Calculated properties

A (151)-oriented surface of Ti3Al6Ge [Cmmm] was studied in PBEsol, where its work function Φ equals 4.3 eV. VF4 [C2/c] was studied in r2SCAN+U+rVV10, where its modulus of rigidity equals 15 GPa and its elastic modulus (E) equals 36 GPa. Within r2SCAN+rVV10, a (001)-oriented surface of RbPb2I4Br [I4/mcm] (against: water) (remark: about 0.9 eV more on a face of like energy; the crystal distorts in a learned potential) is found to have a semilocal ionisation potential IP = E_vac − EV of 5.25 eV and a semilocal EA of 2.57 eV. CsRbGa2O(BO3)2 [C2221] was studied in r2SCAN, where its total magnetic moment per atom equals 0.0 Bohr magnetons per atom. Within r2SCAN, Ca7MoO7 [P4/nmm] is found to have a modulus of rigidity of 82 GPa and an elastic modulus (E) of 200 GPa. Sc2MgN [R-3m] was studied in r2SCAN (remark: the magnetic order is undecided), where its total magnetic moment per atom equals 0.0 Bohr magnetons per atom. Within r2SCAN, Hf3SiO8 [C2] is found to have a volume of 11 A^3/atom. A (0001)-oriented surface of Li2Ni2Ga3 [R-3m] (treated as non-magnetic) was studied in r2SCAN, where its work function Φ equals 2.1 eV. Within HSE06 with spin-orbit coupling where it matters, at 300 K, Ag2MgSiS4 [I-4] is found to have a density of states effective mass of holes calculated with the HSE06 hybrid functional of 2.59 m0. ZnSb2F8 [C2/m] was studied in r2SCAN+rVV10, where its heat of formation equals -2.5 eV/atom. TaNi [P4/nmm] (compare: mixture) was studied in PBEsol, where its PBEsol equilibrium volume equals 14.07 A^3/atom and its PBEsol formation energy equals -0.259 eV/atom. H in an interstitial position (H_{i}) in Cu2BeSnSe4 [I-4] was studied in the study of a defect (r2SCAN+rVV10, against HSE06's band edges), where its formation energy of the defect with the Fermi level at mid-gap, under growth conditions that favour it equals 1.72 eV.